First-principles data

When HfSnO3 (hafnium tin oxide) (space group R-3, rhombohedral) (temperature: 300 K) is calculated with r2SCAN+rVV10, the cubic-to-harmonic force ratio in percent at classical thermal displacements is 16, the percentage of the inverse lifetime of heat-carrying phonons due to four-phonon collisions is 5 and the off-diagonal contribution to lattice thermal conductivity in percent is 1.

When SrCuScTe2Se (space group Cmcm) (at 300 K) is calculated with r2SCAN+rVV10, the cubic-to-harmonic force ratio in percent at classical thermal displacements is 21, the percentage of the inverse lifetime of heat-carrying phonons due to four-phonon collisions is 9 and the off-diagonal contribution to lattice thermal conductivity in percent is 8.

We ran r²SCAN on CaCd2P2 (calcium cadmium phosphide) (space group P-3m1, trigonal) (temperature: 300 K) and found that its cubic-to-harmonic force ratio in percent at classical thermal displacements is 22, its percentage of the inverse lifetime of heat-carrying phonons due to four-phonon collisions is 10 and its off-diagonal contribution to lattice thermal conductivity in percent is 2.

When CdBeSe2 (cadmium beryllium selenide) (space group Cm, monoclinic) (temperature: 600 K) is calculated with r²SCAN, the cubic-to-harmonic force ratio in percent at classical thermal displacements is 28, the percentage of the inverse lifetime of heat-carrying phonons due to four-phonon collisions is 21 and the off-diagonal contribution to lattice thermal conductivity in percent is 5.